Relaxed structures from a DFT study of Al on Si's site next to B on Si's site in Si3N4 (P63/m)

They can include metastable forms, forms that only their symmetry keeps from distorting, and reference structures, such as a clean host or a free molecule. Many lattices were held, and may come from another functional. Learned potentials proposed many of the starting structures, and made any amorphous part.

A supercell with the defect (1 Al, 1 B, 96 N and 70 Si atoms, charge -1, net moment 1 μB), relaxed in HSE06:
168
Lattice="0 -13.173 0 11.4082 -6.5865 0 -3.8027 6.5865 11.6245" pbc="T T T"
N 8.64 -15.357 0.724
B 5.475 -14.65 0.725
Al 2.464 -14.271 0.723
Si 10.029 -14.334 0.724
N 5.219 -13.066 0.725
N 1.392 -11.187 0.726
N 8.991 -11.2 0.724
Si -0.197 -10.502 0.725
Si 7.397 -10.509 0.724
N 0.007 -8.781 0.728
N 7.613 -8.79 0.724
N 4.826 -8.744 0.733
Si 1.6 -8.111 0.733
Si 9.205 -8.107 0.719
Si 6.239 -7.744 0.73
N 1.422 -6.382 0.73
N 9.016 -6.376 0.723
N 5.192 -4.705 0.728
Si 3.656 -3.946 0.728
N 1.004 -2.216 0.721
N 4.017 -2.201 0.726
Si 7.766 -15.816 2.145
N 6.2 -15.095 2.07
Si 5.182 -12.067 2.142
N 10.401 -17.587 2.181
N 9.999 -13.379 2.172
Si 9.824 -11.653 2.176
Si 2.224 -11.634 2.196
N 3.825 -10.973 2.169
N 6.586 -11.014 2.169
Si 4.026 -9.265 2.184
N 2.434 -8.557 2.191
N 10.031 -8.559 2.179
N 6.222 -6.805 2.193
Si 1.389 -5.427 2.179
Si 8.988 -5.421 2.177
Si 6.032 -5.081 2.185
N 0.005 -4.399 2.194
N 2.802 -4.406 2.167
N 7.606 -4.378 2.179
Si 0.22 -2.673 2.161
N 2.402 -13.316 2.269
Si 5.396 -14.684 3.546
N 8.596 -15.338 3.609
Si 10.008 -14.328 3.619
N 5.217 -12.966 3.626
N 8.98 -11.207 3.627
Si -0.21 -10.489 3.636
Si 7.39 -10.51 3.62
N -0.011 -8.771 3.638
N 4.819 -8.757 3.646
N 7.607 -8.792 3.637
Si 1.59 -8.109 3.644
Si 9.198 -8.109 3.628
Si 6.231 -7.75 3.643
N 1.426 -6.379 3.634
N 9.014 -6.379 3.632
N 5.178 -4.625 3.63
Si 3.596 -3.908 3.625
N 1.016 -2.18 3.635
N 3.793 -2.191 3.556
Si 2.406 -1.13 3.634
N 1.383 -11.154 3.65
N 6.208 -1.977 5.037
Si 5.182 -12.021 5.07
Si 2.208 -11.65 5.089
N 3.802 -10.977 5.089
N 6.585 -10.997 5.08
Si 4.007 -9.261 5.096
N 2.42 -8.554 5.107
N -1.417 -6.794 5.072
N 6.196 -6.796 5.094
Si 1.384 -5.433 5.089
Si 8.985 -5.43 5.085
Si -1.593 -5.067 5.079
Si 6.012 -5.069 5.086
N 0 -4.395 5.091
N 2.786 -4.407 5.08
N 7.602 -4.393 5.081
Si 0.21 -2.676 5.082
Si 7.797 -2.673 5.061
N -1.377 -1.969 5.087
N 2.384 -0.205 5.107
N -1.021 2.18 5.089
N 8.608 -15.349 6.516
N 5.215 -12.967 6.527
N 1.371 -11.203 6.547
N 8.979 -11.199 6.529
Si -0.213 -10.497 6.545
Si 7.392 -10.498 6.532
N 7.601 -8.78 6.54
Si 9.195 -8.106 6.54
Si -1.395 -7.743 6.523
Si 6.216 -7.744 6.548
N 1.414 -6.38 6.545
N 9.018 -6.378 6.542
N 5.174 -4.619 6.538
Si 3.589 -3.912 6.537
N 1.013 -2.18 6.543
N 3.797 -2.196 6.516
Si 5.391 -1.521 6.504
Si 2.414 -1.156 6.544
N -0.009 -8.78 6.558
N 4.807 -8.757 6.555
Si 1.586 -8.107 6.571
Si 5.183 -12.02 7.983
N 3.8 -10.979 7.991
N 6.584 -10.994 7.987
Si 3.996 -9.259 8.012
N 2.405 -8.564 8.037
N -1.422 -6.792 7.962
N 6.189 -6.793 7.997
Si 1.38 -5.435 8.004
Si -1.595 -5.064 7.986
Si 6.012 -5.067 7.992
N -0.001 -4.393 7.993
N 2.783 -4.412 7.99
N 7.604 -4.393 7.983
Si 0.208 -2.678 7.997
Si 7.811 -2.674 7.981
N -1.377 -1.966 7.994
N 6.222 -1.972 7.967
N 2.395 -0.209 7.997
Si -2.421 1.157 7.997
Si 2.21 1.517 7.996
N -1.018 2.182 8.002
Si 7.395 -10.488 9.439
N 7.595 -8.77 9.446
Si -1.398 -7.717 9.435
N 1.416 -6.38 9.448
N -2.419 -4.567 9.425
N 5.177 -4.621 9.444
N 1.019 -2.174 9.446
N 3.805 -2.207 9.433
Si 5.395 -1.523 9.431
Si 2.429 -1.164 9.444
N 5.212 0.206 9.438
N -2.79 4.408 9.429
N -0.01 -8.777 9.518
N 4.793 -8.749 9.463
Si 1.594 -8.098 9.529
Si 6.206 -7.74 9.453
Si 3.586 -3.924 9.451
Si -2.213 -1.521 9.451
N -2.378 0.209 9.451
N 1.376 1.962 9.452
Si -0.206 2.678 9.456
N -1.401 -6.73 10.801
Si 5.186 -12.008 10.893
N 3.804 -10.965 10.894
N 6.598 -11.001 10.894
Si 3.964 -9.229 10.928
N 6.196 -6.792 10.901
Si 1.379 -5.481 10.932
Si 6.021 -5.066 10.895
Si -1.579 -5.048 10.879
N 0.022 -4.387 10.912
N 2.783 -4.428 10.903
N 7.61 -4.399 10.88
Si 0.223 -2.679 10.906
Si 7.824 -2.672 10.905
N -1.368 -1.97 10.901
N 6.227 -1.973 10.883
N 2.42 -0.218 10.893
Si -2.414 1.16 10.905
Si 2.23 1.505 10.895
N -1 2.181 10.914
N 2.396 -8.51 11.004
